First-principles data

| formula | symmetry | case | theory | remark | result |
|---|---|---|---|---|---|
| La5InSe8 | I-4, no. 82 | - | r2SCAN+rVV10 and r2SCAN | signs depend on the cell's orientation | piezo constant e14 -0.37 C/m2; piezo constant e15 -0.27 C/m2; piezo constant e31 -0.02 C/m2; piezo constant e36 -0.29 C/m2 |
| FePd2O6 | P-31m, no. 162 | - | r2SCAN+rVV10 | - | Fe c-axis RMS displacement at 298 K 0.121 Å; root mean square atomic displacement (Fe, ⊥ c, 298 K) 0.062 Å; Pd c-axis RMS displacement at 298 K 0.105 Å; root mean square atomic displacement (Pd, ⊥ c, 298 K) 0.054 Å; O c-axis RMS displacement at 298 K 0.111 Å; root mean square atomic displacement (O, ⊥ c, 298 K) 0.077 Å |
| Bi2MgTiO6 | R3, no. 146 | - | DFT-r2SCAN | - | mean atomic volume 12.6 Å³/atom |
| Cs3NaMo2O8 | P-3m1, no. 164 | - | DFT-r2SCAN | - | F_vib(50 K) 53 meV atom⁻¹; F_vib(100 K) 48 meV atom⁻¹; F_vib(200 K) 27 meV atom⁻¹; F_vib(298 K) -2 meV atom⁻¹; F_vib(600 K) -130 meV atom⁻¹; F_vib(1000 K) -355 meV atom⁻¹ |
| ScGeNbO6 | P4_2nm, no. 102 | - | DFT-r2SCAN | - | frequency of the strongest Raman-active phonon 612 cm-1; integrated intensity of the strongest Raman line as a percentage of the total 17; Raman scattering efficiency of the most intense mode 160 ×10⁻⁹ per cm per sr; Raman efficiency summed over all modes 950 ×10⁻⁹ per cm per sr; directionally averaged high-frequency permittivity 4.91 |
| Mo2TeSe3 | P-6m2 | at 600 K | r2SCAN+rVV10 | - | frequency at which the normalised accumulated lattice thermal conductivity reaches 50% 65 cm-1; frequency at which the normalised accumulated lattice thermal conductivity reaches 90% 120 cm-1 |
| HoPd2Ge2 | I4/mmm, no. 139 | - | DFT-r2SCAN | - | bulk resistivity at room temperature 21.0 uOhm cm |
| LiRhS2 | P-3m1, no. 164 | for T = 600 K | DFT-r2SCAN | - | median group velocity v_g of the heat carriers in the direction of maximum thermal conductivity 3.1 km/s; median lifetime of heat-carrying phonons along the direction of highest thermal conductivity 2.7 ps |
| GaVO4 | C2/m, no. 12 | for T = 300 K | DFT-r2SCAN | - | median phonon mean free path for heat conduction 21 nm; median group velocity v_g of the heat carriers 3.6 km/s; τ_median of heat-conducting phonons 4.7 ps |
| Ti6O11(OH)2 | C2/m, no. 12 | - | DFT-r2SCAN | without LO-TO splitting | top zone-centre optical mode 3569 cm-1 |
| Ba5OSe4 | I4, no. 79 | - | r2SCAN+rVV10 and r2SCAN | - | elastic constant C11 82.3 GPa; elastic constant C12 23.9 GPa; elastic constant C13 14.9 GPa; elastic constant C33 83.1 GPa; elastic constant C44 15.7 GPa; elastic constant C66 25.1 GPa |
| La2AgP2O | C2/m, no. 12 | - | HSE06 with spin–orbit coupling | - | thermoelectric power of the undoped crystal at 300 K -129 μV/K; thermoelectric power of the undoped crystal at 600 K -18 μV/K; thermoelectric power of the undoped crystal at 900 K 11 μV/K |
| MgCdSe2 | P3m1, no. 156 | for T = 300 K | r2SCAN+rVV10 | - | median phonon mean free path for heat conduction 60 nm; median group velocity v_g of the heat carriers 1.7 km/s; τ_median of heat-conducting phonons 34 ps |
| MgMn2F6 | R-3, no. 148 | for T = 300 K | r2SCAN+U | - | wavenumber below which modes carry 50% of the heat in a polycrystal with 100 nm grains 55 cm-1; wavenumber below which modes carry 90% of the heat in a polycrystal with 100 nm grains 171 cm-1 |
| cubic RhSi | P2_13, no. 198 | electron carriers | r2SCAN with spin–orbit coupling | The undoped crystal's own electrons and holes change the coefficient by 10 μV/K or more up to 10²⁰ per cm³ at 300 K, up to 10²¹ at 600 K and up to 10²¹ at 900 K, and the second set's often at heavier doping and lower temperature too. Those values, of which some even have their sign reversed, hang on the overlap, and on giving electrons and holes the same relaxation time. HSE06 gives these bands no gap | (S²σ/τ)_max at T = 300 K 2.4 ×10¹⁰ W/(m K² s); (S²σ/τ)_max at T = 600 K 6.2 ×10¹⁰ W/(m K² s); (S²σ/τ)_max at T = 900 K 8.4 ×10¹⁰ W/(m K² s) |
| K7Ta(SO4)6 | R-3, no. 148 | - | DFT-r2SCAN | - | electronic contribution to the dielectric constant 2.33; ionic permittivity 4.68; real part of the refractive index 1.53; birefringence 0.013; R (below E_g) 0.044; electronic polarizability α_e 45.6 Å³ per formula unit |
| W2N | P6_3/mmc, no. 194 | - | DFT-r2SCAN | - | one-dimensional rms displacement of W atoms at 298 K 0.048 Å; one-dimensional rms displacement of N atoms at 298 K 0.060 Å |
| Ca3CoRhO6 | P-1 | at 300 K | r2SCAN+U | - | κ_ph 1.9 W m⁻¹ K⁻¹; κ_L (isotopically pure) 1.9 W m⁻¹ K⁻¹; lattice thermal conductivity including grain-boundary scattering (100 nm grains) 1.7 W m⁻¹ K⁻¹; lattice thermal diffusivity 0.68 mm²/s; isochoric heat capacity Cv 2.85 MJ/(m³ K); mode-heat-capacity-weighted average anharmonic linewidth as a percentage of frequency 5.7 |
| CaMg5S6 | C2/m | - | DFT-r2SCAN | - | frequency of the strongest Raman-active phonon 271 cm-1; integrated intensity of the strongest Raman line as a percentage of the total 15; Raman scattering efficiency of the most intense mode 5.4 ×10⁻⁹ per cm per sr; Raman efficiency summed over all modes 36 ×10⁻⁹ per cm per sr; directionally averaged high-frequency permittivity 4.89 |
| Cs2Mn3S4 | Ibam, no. 72 | - | r2SCAN+rVV10 | - | isochoric specific heat capacity (298 K) 0.373 kJ/(kg K) |
| KNaLaTaO5 | P4/nmm | - | DFT-r2SCAN | - | average frequency weighted by the K partial VDOS 101 cm-1; average frequency weighted by the Na partial VDOS 225 cm-1; average frequency weighted by the La partial VDOS 139 cm-1; average frequency weighted by the Ta partial VDOS 189 cm-1; average frequency weighted by the O partial VDOS 409 cm-1 |
| Ba3LaBiS6 | R-3c, no. 167 | - | r2SCAN+rVV10 | - | ΔE_hull 0.0 meV atom⁻¹; cohesive energy (E_coh) 4.95 eV per atom; ρ 5.02 g/cc; DFT+SOC formation energy -2.014 eV per atom |
| MoFeGe | F-43m, no. 216 | for T = 600 K | DFT-r2SCAN | - | median phonon mean free path for heat conduction 24 nm; median group velocity v_g of the heat carriers 3.4 km/s; τ_median of heat-conducting phonons 5.8 ps |
| In2GeS | I-42d | - | r2SCAN with spin–orbit coupling | The undoped crystal's own electrons and holes change the coefficient by 10 μV/K or more up to 10¹⁹ per cm³ at 600 K and up to 10²⁰ at 900 K, and the second set's often at heavier doping and lower temperature too. Those values, of which some even have their sign reversed, hang on the gap, and on giving electrons and holes the same relaxation time. r2SCAN usually makes a gap too narrow. HSE06 gives these bands a gap of 0.70 eV | intrinsic Seebeck coefficient along the a axis at 300 K -528 μV/K; intrinsic Seebeck coefficient along the a axis at 600 K -233 μV/K; intrinsic Seebeck coefficient along the a axis at 900 K -154 μV/K; Seebeck coefficient along c at zero doping and T = 300 K -533 μV/K; Seebeck coefficient along c at zero doping and T = 600 K -230 μV/K; Seebeck coefficient along c at zero doping and T = 900 K -148 μV/K |
| Mg30NiFeO32 | P4/mmm | - | r2SCAN+U | - | one-dimensional rms displacement of Mg atoms at 0 K 0.047 Å; one-dimensional rms displacement of Ni atoms at 0 K 0.037 Å; one-dimensional rms displacement of Fe atoms at 0 K 0.038 Å; one-dimensional rms displacement of O atoms at 0 K 0.051 Å |
| AgCuAl2S4 | I-42m | at 300 K | DFT-r2SCAN | - | median heat-carrier speed in the least thermally conductive direction 1.9 km/s; median τ of heat-carrying phonons along the direction of lowest κ 36 ps |
| Pd(AsF6)2 | P-1 | at 300 K | r2SCAN+rVV10 | - | cubic-to-harmonic force ratio in percent at classical thermal displacements 15; 4ph percentage of the scattering rate of heat-carrying modes 25; percentage contribution of tunneling to thermal conductivity 18 |
| La3YZr4O14 | R-3m, no. 166 | electron carriers | HSE06 with spin–orbit coupling | - | (S²σ/τ)_max at T = 300 K 3.4 ×10¹⁰ W/(m K² s); (S²σ/τ)_max at T = 600 K 8.4 ×10¹⁰ W/(m K² s); (S²σ/τ)_max at T = 900 K 12 ×10¹⁰ W/(m K² s) |
| MgTi2O5 | C2/c, no. 15 | positive charge carriers (holes) | r2SCAN with spin–orbit coupling | - | Seebeck coefficient at 600 K and a carrier concentration of 1e+18 cm⁻³ 796 μV/K; Seebeck coefficient at 600 K and a carrier concentration of 1e+19 cm⁻³ 598 μV/K; Seebeck coefficient at 600 K and a carrier concentration of 1e+20 cm⁻³ 400 μV/K; Seebeck coefficient at 600 K and a carrier concentration of 1e+21 cm⁻³ 211 μV/K |
| K4BaU3O12 | Im-3m, no. 229 | - | r2SCAN with spin–orbit coupling | - | thermoelectric power of the undoped crystal at 900 K 952 μV/K |
| FeInF6 | P-31c | - | r2SCAN+U and HSE06 | - | static dielectric constant 7.4 |
| Zr2Pt2GaSb | I-42d, no. 122 | - | DFT-r2SCAN | - | F_vib(50 K) 28 meV atom⁻¹; F_vib(100 K) 24 meV atom⁻¹; F_vib(200 K) 4 meV atom⁻¹; F_vib(298 K) -27 meV atom⁻¹; F_vib(600 K) -165 meV atom⁻¹; F_vib(1000 K) -408 meV atom⁻¹ |